| Formula | Symmetry | System | measured | Theory | Remark | Result |
|---|---|---|---|---|---|---|
| Al2PAs | #156 | - | - | PBEsol | - | lowest optical phonon at the zone centre (negative if imaginary) 82.76 cm⁻¹ |
| FeRu | #221 | - | - | r2SCAN | not the ground state | density of states within about 0.2 eV of the Fermi level 1.068 states/eV per atom; mean Fermi velocity 3.170 10⁵ m/s; spin polarisation near the Fermi level 72.72 %; largest spin moment on one atom 3.150 μB |
| InCu7O4 | C2/m | +2.25% biaxial strain in the (001) plane | - | HSE03 | - | calculated band gap 1.04 eV |
| PbSi4C5 | I-4 | - | - | r2SCAN | - | calculated band gap 2.28 eV |
| Sc2AsPO8 | #119 | (001) plane strained biaxially by +0.75% | - | mBJ | doubtful: the k-points may have missed a band edge, or a crossing of bands | mean electron effective mass 1.02 electron masses |
| 1T-hafnium disulfide | - | (0001) plane strained biaxially by -0.5% | unstrained HfS2 (P-3m1): band gap = 1.9 eV | HSE06 | - | calculated band gap 1.58 eV |
| ZrTaWC3 | P-3m1 | - | - | AM05 | - | density of states within about 0.4 eV of the Fermi level 0.325 states/eV per atom |
| Mn3AlC | #221 | under an applied pressure of 10 GPa | Mn3AlC (cubic perovskite, Pm-3m) at ambient pressure: saturation moment per atom = 0.75 μB | LDA | - | net magnetic moment 0.64 μB per atom |
| niobium dioxide | #141 | - | NbO2 (tetragonal, I41/a): density = 5.9 g/cm³ (theoretical density) | PBE | - | lattice constant a 4.033 Å; lattice constant c 8.863 Å; density 5.755 g/cm³; mean distance to the nearest neighbour 2.017 Å |
| GST124 | - | 2D form | - | PBE | - | calculated band gap 0.31 eV |
| MgZnO2 | R-3m | - | - | rev-vdW-DF2 | - | volume 11.7 Å³ per atom |
| Mo3ReS8 | Pmm2 | - | - | PBE+D3(BJ) | - | longest distance from Mo to its first shell of neighbours 2.439 Å |